Simulation summary

Task: estimate the r2SCAN ΔSCF on r2SCAN+rVV10 geometries result for a Cl atom (bonded to 2 Zn of the surface) of reacted SiMe3Cl (split into C3H9Si (on O) and Cl (on Zn)) on unfunctionalized (101̄0) face of ZnO in the wurtzite structure (at a coverage of 0.75/nm²) (remark: not checked against measurements; other products may be lower).
Answer: ΔBE(Cl 2p3/2) relative to gas-phase (CH3)3SiCl (Cl bonded to Si) -1.60 eV, initial-state part of the Cl 2p3/2 shift (relative to Cl bonded to Si in gaseous SiMe3Cl) 0.13 eV and final-state (screening) part of the Cl 2p3/2 shift (relative to Cl bonded to Si in gaseous SiMe3Cl) -1.73 eV

Q: What does DFT (LDA) give for vacancy-compensated Y-doped HfO₂ in the antipolar Pbca structure, 6.25% Y on cation sites, 1.56% V_O on O sites (in-plane lattice fixed to the polar phase's (001) plane at +3% biaxial strain, most stable orientation of this phase, one Hf₃₀Y₂O₆₃ special quasirandom structure) (remark: not checked against measurements)?
A: The total energy relative to the ferroelectric orthorhombic (Pca2_1) film is -28.7 meV per formula unit.

Q: What does rev-vdW-DF2 give for an ordered monolayer of the thiol C2H6S (R-SH → RS* + H*, R = ethyl, H* on a surface anion) on clean rutile TiO₂ (110) surface (packing density 2.61 molecules/nm², 1 per supercell) (remark: sensitive to the slab's thickness; protons moved, so the layer isn't quite the equation's product)?
A: The mean molecule–substrate bond count is 1 per molecule and the adsorbate–substrate bond distance r(S–Ti) is 2.72 Å.

Task: estimate the ωB97M-V/C-PCM//B3LYP-D4 result for the aqueous scission of the silicon–nitrogen bond in SiF₃-NHSi(CH₃)₃ (a molecular model for SiCN) by HF in the presence of H₃O⁺ (3 extra explicit H2O, [preassociated etchant] = 1 M, associative mechanism) (remark: this method missed its lab check; the change with temperature is unreliable; another path, with a much lower barrier, may be taken instead; ωB97M-V's Si-N barriers are far below those from measured etch rates).
Answer: log10 of the Eyring rate constant per bond (s⁻¹) at 80 °C and 1 M preassociated etchant 2.9

Task: estimate the LAK + defect scattering theory result for nitrogen displaced off-center from the silicon lattice site in hexagonal niobium disilicide in P6₂22, #180 (remark: not checked against measurements).
Answer: orientationally averaged specific residual resistivity (dilute limit) 74.7 μΩ cm per at.%

Task: estimate the DFT-r2SCAN result for vacancy-mediated migration of Mg in cubic rhodium aluminide in Pm3̄m, #221 (substitutional on the Al site, paired with V_Al).
Answer: Bader atomic charge of magnesium in the transition-state configuration 1.61 e, local magnetic moment on Mg in the transition state 0 Bohr magnetons, relaxation volume at the saddle point 2.8 Å^3, minimum Mg-Rh distance at the transition state 2.61 Å and minimum Mg-Al distance at the transition state 2.95 Å

Q: What does r2SCAN on r2SCAN+rVV10 geometries give for a free-standing (011) film of 8 cation layers cut from polar orthorhombic (Pca21) Hf0.5Zr0.5O2 (polar axis c, Hf and Zr in alternate planes, at -1.5% biaxial strain, bare) (remark: not checked against measurements; it may have no barrier to the lower form; only metastable)?
A: The E_vac at the face with positive polarisation charge referenced to E_vac at the face with negative polarisation charge is -2.04 eV.

Task: estimate the r2SCAN+rVV10 result for vacancy-compensated Sc-doped HfO₂ in the antipolar Pbca structure, 6.25% Sc on cation sites, 1.56% V_O on O sites (in-plane lattice fixed to the polar phase's (001) plane at -2% biaxial strain, most stable orientation of this phase, one Hf₃₀Sc₂O₆₃ special quasirandom structure).
Answer: effective coordination number around Sc 6.3, average length of bonds to Sc 2.139 Å, effective coordination number around Hf 6.8, average length of bonds to Hf 2.129 Å, effective coordination number around O 3.4 and average length of bonds to O 2.128 Å

Q: What does DFT-HSE06 give for a vacant N site paired with a Ga dopant on an Al site in 2H-aluminum nitride (charge state 0, total spin 1/2, approximate point group C1)?
A: The N↑ − N↓ summed over all Al atoms is 0.42 electrons, the N↑ − N↓ summed over all Ga atoms is 0.27 electrons and the N↑ − N↓ summed over all N atoms is 0.31 electrons.

Task: estimate the PBEsol (partly with r2SCAN force constants) + T-matrix and Boltzmann transport result for an As dopant on a N site in hexagonal indium(III) nitride (neutral point defects, number density 1·10²⁰ cm⁻³) (remark: the same calculation in r2SCAN missed its lab check; the host's gap nearly or wholly closes in this functional).
Answer: average phonon-defect scattering rate at 0.5 THz 0.030 ns⁻¹, average phonon-defect scattering rate at 1 THz 0.95 ns⁻¹, average phonon-defect scattering rate at 1.5 THz 22 ns⁻¹, average phonon-defect scattering rate at 2 THz 130 ns⁻¹, average phonon-defect scattering rate at 3 THz 55 ns⁻¹ and average phonon-defect scattering rate at 4 THz 46 ns⁻¹

Task: estimate the RPBE//rev-vdW-DF2 result for the reaction Ru(acac)2(CO)2* → Ru(CH3C(O)CHC(CH2)O)(acac)(CO)2* + H* on Al/Ru-terminated RuAl(110) (acac: acetylacetonate) (remark: the reactant is unbound in this method, so this means little).
Answer: E_TS − E_IS, with the adsorbed reactant as initial state 0.11 eV

Q: What does r2SCAN molecular dynamics give for the recoil ejection of InF from the surface of initially clean a-InGaZnO₄ carrying 3.4 HF per square nanometre (13.99 eV center-of-mass recoil of InF along the outward normal, with its In atom 1.92 Å below the highest atom and 4 In-O bonds to the substrate, cell area 1.16 nm², T = 0 K, one trajectory) (remark: a learned potential made the glass)?
A: The PE gain (t = 119.8 fs) is 9.53 eV, the PE gain (t = 157.3 fs) is 10.38 eV and the PE gain (t = 196.3 fs) is 10.67 eV.

Q: What does LAK on r2SCAN geometries give for an O atom (bonded to 3 Ga at 1.87 to 1.96 Å) in amorphous ternary oxide containing indium and gallium in a mole ratio of 1 to 5 (pristine, quenched model 6) (remark: such values missed their lab check; a learned potential made the glass)?
A: The oxygen-17 quadrupolar coupling C_Q is 4.61 MHz.

Q: What does r2SCAN ΔSCF on r2SCAN+rVV10 geometries give for a Hf atom (bonded to 3 N, H and C, and to 3 Rh of the surface) of intact adsorbed HfCp(NMe2)3 on clean (111) surface of rhodium (at a coverage of 1.01/nm²) (remark: its lab check passed, but had no case like this; partly dissociated, with a bond stretched by over 18%; its calibration, in a metal, may not carry over; less sure for a transition metal in a compound)?
A: The binding energy of the Hf 4f7/2 photoemission line (zero at the Fermi level, calibrated using one measured line) is 15.35 eV.

Task: estimate the r2SCAN+rVV10 result for the reaction La(C2H5)* + Cl* + C2H6(g) → La(C2H5)2* + HCl(g) at a top La atom (originally bonded to 8 Cl) on LaCl₃(101̄0) surface (lateral cell area of 1.96 nm²) (remark: not checked against measurements).
Answer: ΔE_uptake of the ligand 2.96 eV

Task: estimate the rev-vdW-DF2//r2SCAN+rVV10 result for the removal of one surface atom as H2O(g) on initially bare hexagonal La2O3(0001), after adsorbing 1.7 HCl per nm² (1.20 nm² cell) (remark: not checked against measurements; an upper bound).
Answer: energy of removal at the most favourable site found, using surface ligands where any are needed 1.32 eV

Q: What does HISS give for an O vacancy near the interface of amorphous HfO2 on amorphous SiO2 (1.5 Å into the amorphous SiO2 from interface 1) (remark: one site in one model; a metastable level in HSE06; the same calculation in HSE06 missed its lab check)?
A: The Fermi level above the amorphous HfO₂ VBM at which charge states +2 and +1 have equal formation energy is 4.47 eV and the Fermi level above the amorphous HfO₂ VBM at which charge states +1 and 0 have equal formation energy is 3.58 eV.

Q: What does DFT-r2SCAN give for Sb_Si at the coincidence-site-lattice interface between Si-terminated NiSi₂(111) and O-terminated α-quartz SiO₂(0001) (lowest-energy site, one solute atom per 0.88 nm², 7:4 surface unit cell match, twist angle 19.1°, SiO₂ strain 2.4% and 2.4%) (remark: an idealized interface, with no sites tried inside the SiO2; the partner has distorted)?
A: The solute-to-nearest-Ni distance for the Sb solute is 2.55 Å, the solute-to-nearest-Si distance for the Sb solute is 2.94 Å, the solute-to-nearest-O distance for the Sb solute is 3.28 Å, the Bader charge of the antimony solute is 0.29 e and the antimony solute atomic volume from Voronoi analysis is 24.5 Å^3.

Q: What does LAK on r2SCAN geometries give for an In atom (bonded to 5 O and 1 H; to 5 O without the defect; 2.08 Å from the defect) at interstitial H (charge -1; as H on metal; nearest metals In at 1.8 Å, In at 2.1 Å, In at 2.8 Å, Ga at 3.1 Å and In at 3.2 Å) in a-In–Ga–Zn–O with cation ratio In:Ga:Zn = 2:1:1 (remark: such values missed their lab check, which had only other elements; a learned potential made the glass; usually not the lowest form at this charge)?
A: The C_Q (e²qQ/h) of ¹¹⁵In is -127 MHz.

Q: What does RPBE + transition-state theory with a kT/h prefactor give for Si dangling bond with two Si and one O back bonds near the Si(001)/Al₂O₃ interface (0.6 Å into the Si from interface 2, the lower (001) face of Si against Al2O3, total charge 0, reaction: Si-F + H2O → Si-OH + HF) (remark: one path at one site in one model; an end point may not be fully relaxed; not checked against measurements)?
A: The log10 of the ZPE-corrected forward rate constant in s⁻¹ at 125 °C is -9.7 and the log10 of the ZPE-corrected forward rate constant in s⁻¹ at 400 °C is -0.3.

Task: estimate the rev-vdW-DF2 with HSE06 band edges result for a Co dopant on a Hf site in 1T-hafnium disulphide in P3̄m1, #164 (each chemical potential set to the energy per atom of the pure element) (remark: not checked against measurements).
Answer: defect formation energy with E_F halfway between the VBM and CBM 4.78 eV and q minimizing the formation energy E_f(q) at E_F = E_g/2 above the VBM -1 e

Q: What does r2SCAN+rVV10 give for t-KNbO₃(001) (space group P4mm) between VN(001) electrodes in short circuit (16 cation planes thick, ending in NbO2 below and KO above, rock-salt VN strained to fit the film, started as one domain, polarized away from the top interface, planes counted from the interface that the polarization points away from) (remark: not checked against measurements)?
A: The average Bader charge of the cations in cation plane 1 is 0.81 e, the average Bader charge of the cations in cation plane 2 is 2.72 e, the average Bader charge of the cations in cation plane 3 is 0.83 e, the average Bader charge of the cations in cation plane 4 is 2.80 e, the average Bader charge of the cations in cation plane 5 is 0.83 e and the average Bader charge of the cations in cation plane 6 is 2.83 e.

Q: What does r2SCAN+rVV10 give for the reaction N-H* + InMe3 → N-InMe2* + CH4 (first ligand exchange) on NH₂/H-terminated GaN(101̄0) (one NH₂ per surface Ga, one H per surface N) (periodic cell with a 0.99 nm² cross section)?
A: The d(In–N) of the new bond in the product is 2.13 Å.

Q: What does DFT-HSE06 give for a Zr dopant on a Hf site paired with a Ta dopant on a Hf site in m-hafnia (charge 0, spin 1/2, about C1 symmetry, nucleus: Hf with 7 O at 2.04 to 2.25 Å, 3.44 Å from the atom with the most spin) (remark: hardly checked against measurements for such a metal; the isotropic part lacks core polarization)?
A: The ¹⁷⁷Hf Fermi contact hyperfine interaction is 6.91 MHz and the ¹⁷⁷Hf dipolar HFC A_dip (A∥ = A_iso + 2A_dip) is 0.25 MHz.

Task: estimate the PBEsol on r2SCAN geometries result for interstitial Sc in amorphous BN with sp²-hybridized bonding (charge state +3, E_F at midgap, averaged over the lowest-energy site of each cell) (remark: not checked against measurements; the glass is a bond-switching model; the glass settled further in some cells).
Answer: E_sol (ref. bulk Sc) -0.51 eV and insertion energy relative to an isolated Sc atom -5.04 eV

Task: estimate the HSE06 ΔSCF on r2SCAN+rVV10 geometries result for a C atom (in a molecule with no bond to the surface; bonded to H and 2 N; C-N 1.32 to 1.35 Å) of intact adsorbed 1,2,4-triazole on (101)-oriented α-cristobalite SiO₂ with surface concentrations of 2.4 × 10¹⁴ OSi(CH3)3/cm² and 2.4 × 10¹⁴ OH/cm² (at a coverage of 0.61/nm²) (remark: its lab check passed, but had no case like this; one of several forms of this termination).
Answer: C 1s BE (vs. E_vac of the adsorbate-free surface, one-point calibration to experiment) 291.31 eV

Task: estimate the r2SCAN molecular dynamics result for the recoil ejection of Mg from the surface of fluorinated MgO(111), with 13.1 bridging F per nm² (Mg kicked along the outward surface normal with 16.58 eV, bonded by 3 Mg-O and 3 Mg-F bonds, 0.96 Å beneath the topmost atom, 0.91 nm² supercell, T = 0 K, single trajectory).
Answer: Mg kinetic energy perpendicular to the surface at 37.94 fs 5.41 eV, Mg kinetic energy perpendicular to the surface at 45.22 fs 4.07 eV, Mg kinetic energy perpendicular to the surface at 55.34 fs 3.06 eV, Mg kinetic energy perpendicular to the surface at 66.87 fs 2.45 eV and Mg kinetic energy perpendicular to the surface at 77.29 fs 2.23 eV

Q: What does DFT-HSE06 give for an N vacancy plus H close to the interface between Al₂O₃ and the (0001) face of Al₀.₂₅Ga₀.₇₅N (at a depth of 1.5 Å in Al₀.₂₅Ga₀.₇₅N, measured from interface 1 between its Ga face (0001) and Al₂O₃) (remark: one site in one model; its depth differs with its charge)?
A: The net spin polarization N↑ − N↓ in charge state -1 is 1 Bohr magnetons, the nearest-neighbour distance of the H atom (H–Ga), q = -1 is 1.683 Å, the IAO-based partial atomic charge on H at total charge -1 is -0.23 e and the largest atomic Hirshfeld spin population, on Ga, charge state -1 is 0.27 Bohr magnetons.

Q: What does PW6B95-D3(BJ)//ωB97X-D3(BJ) give for the bimolecular gas-phase exchange WH₃Cl₂ + AlH₃ → WH₄Cl + AlH₂Cl (remark: not checked against measurements; one step's saddle wasn't found in DFT; part of the path wasn't followed, so the barrier may be higher; strong spin-orbit coupling is left out)?
A: The H(TS) − H(separated reactants) at 298 K, doublet path, step 1 of 2 is -140.6 kJ/mol.

Task: estimate the r2SCAN-D4/SMD//B3LYP-D4 result for the hydrolytic splitting of the Ge–Ge bond of the Ge model cluster Ge(GeH₃)₃-GeH₃ in water with the help of NH₃ (explicit solvation by 3 extra waters, 1 molar etchant, direct channel, not via an adduct) (remark: this method missed its lab check; the change with temperature is unreliable; ωB97M-V's barriers for Ge and SiGe are far above those from measured etch rates).
Answer: log10 of the per-bond transition state theory rate in s⁻¹ at 80 °C in 1 M etchant -7.6

Task: estimate the ωB97M-V/SMD//B3LYP-D4 result for the aqueous cleavage of the Ge-Ge bond of GeH(GeH3)2-GeH3 (a cluster model of germanium) by water (helped by H3PO4) (3 further explicit waters, etchant at 1 mol/L, direct path with no adduct) (remark: this method missed its lab check; no saddle was found, so a constrained structure stands in for it).
Answer: ΔG‡ of the first step (concerted Ge–O formation and Ge–Ge cleavage) measured from the separated reactants at 25 °C 181.4 kJ/mol

Q: What does DFT-PBEsol give for the band of the rock of CH2 bonded to C and Ir (mixed with the skeletal bend at C bonded to three C and Ru; one mode per cell) at the reacting site after the step Ru(EtCp)2 → C14H17Ru* + H* (Ru(EtCp)2 dissociates at a C-H bond of an ethyl's CH3) on p(2×2)-O on Ir(111) at a quarter monolayer in fcc hollows (lateral cell size 1.0 nm²) (remark: such values missed their lab check in r2SCAN+rVV10; the product may have lower forms)?
A: The harmonic frequency is 626 cm^-1.